First-principles data

| Crystal | Case | Method | Remark | Result |
|---|---|---|---|---|
| MoOF adsorbed on Mo(321) | - | r²SCAN+rVV10//rev-vdW-DF2 | the same calculation in rev-vdW-DF2 missed its lab check | adsorption energy (negative if bound) -6.52 eV; formation energy (against Mo(s), HF(g), H2O(g) and H2(g)) -3.13 eV |
| CuCl on Cu(111) | - | rev-vdW-DF2 | this method missed its lab check | adsorption energy (negative if bound) -2.44 eV; formation energy (against Cu(s), HCl(g) and H2(g)) -0.35 eV |
| C2H4 on amorphous HfO2 with 6.7 OH/nm² | non-dissociative adsorption, θ = 0.84 nm⁻² | HSE06-D3//r²SCAN+rVV10 | not checked against measurements; one small patch, and a learned potential made the glass | adsorption energy (negative if bound) -0.56 eV |
| InCl3/β-Si3N4(0001) adsorption system with site densities of 6.0 per nm² for NH2 and 6.0 per nm² for NH | non-dissociative adsorption, θ = 0.67 nm⁻² | r²SCAN+rVV10 | not checked against measurements; counts from the monomer, though the vapour can be largely dimers | adsorption energy (negative if bound) -2.03 eV |
| CO on the bare tantalum (110) surface | non-dissociative adsorption, θ = 0.81 nm⁻² | r²SCAN+rVV10 | this method missed its lab check | adsorption energy (negative if bound) -3.37 eV |
| AlCl3/c-TaN(100), clean surface, distorted | non-dissociative adsorption, θ = 0.65 nm⁻² | RPA@PBEsol//r²SCAN+rVV10 | not checked against measurements; the thin slab distorts; counts from the monomer, though the vapour can be largely dimers; the surface is metastable, as it has a lower form | adsorption energy (negative if bound) -3.07 eV |
| HN(CH3)2 adsorbed on the (111) facet of NiSi2 with Si as the terminating layer | - | r²SCAN+rVV10//rev-vdW-DF2 | the same calculation in rev-vdW-DF2 missed its lab check | adsorption energy (negative if bound) -1.34 eV; formation energy (against CH4(g), NH3(g) and H2(g)) 0.77 eV |
| H2 adsorbed on amorphous Al2O3 with 7.2 F per nm² | coverage 0.90 per nm², intact | r²SCAN+rVV10 | not checked against measurements; one small patch, and a learned potential made the glass; the surface is metastable, as it has a lower form | adsorption energy (negative if bound) -0.19 eV |
| HF on OH-terminated Si(111), all top-layer Si dangling bonds capped by OH | non-dissociative adsorption, θ = 0.87 nm⁻² | HSE06-D3//r²SCAN+rVV10 | not checked against measurements; an idealized termination | adsorption energy (negative if bound) -0.73 eV |
| SiMe2(NMe2)2 adsorbed on hydroxylated monoclinic ZrO2(-111), with 4.5 bridging OH per nm² | coverage 0.75 per nm², intact | RPBE-D3//r²SCAN+rVV10 | not checked against measurements; a bond of the surface opens | adsorption energy (negative if bound) -1.31 eV |
| CH3CN* on Ni/Si-terminated NiSi(111) | - | rev-vdW-DF2 | this method missed its lab check | adsorption energy (negative if bound) -1.89 eV; formation energy (against CH4(g), NH3(g) and H2(g)) 1.52 eV |
| MeSO3H adsorbed on α-cristobalite SiO2(101) with 2.4 OSiMe3 and 2.4 OH per nm² | non-dissociative adsorption, θ = 0.61 nm⁻² | r²SCAN+rVV10 | not checked against measurements; distant slab atoms move, so it may depend on the cell's size; one of several forms of this termination | adsorption energy (negative if bound) -0.81 eV |
| SiH3(NMe2) adsorbed on bare TiN(100) | non-dissociative adsorption, θ = 0.86 nm⁻² | rev-vdW-DF2 | the same calculation in r2SCAN+rVV10 missed its lab check | adsorption energy (negative if bound) -1.51 eV |
| AlMe2(OiPr) adsorbed on hydroxylated wurtzite ZnO(10-10), with 3.0 terminal OH, 3.0 bridging OH and 3.0 H2O per nm² | non-dissociative adsorption, θ = 0.75 nm⁻² | ωB97M-V//r²SCAN+rVV10 | not checked against measurements; counts from the monomer, though the vapour can be largely dimers | adsorption energy (negative if bound) -2.18 eV |
| SiH(NMe2)3 adsorbed on bare anatase TiO2(101) | non-dissociative adsorption, θ = 0.86 nm⁻² | ωB97M-V//r²SCAN+rVV10 | not checked against measurements; at best metastable, as a reacted form is lower in r2SCAN+rVV10 | adsorption energy (negative if bound) -1.61 eV |
| cyclo[CH(SiI3)CHCHCHCH] adsorbed on Si-terminated TaSi2(10-12) | - | rev-vdW-DF2 | this method missed its lab check | adsorption energy (negative if bound) -1.48 eV; formation energy (against HI(g), SiH4(g), CH4(g) and H2(g)) 2.33 eV |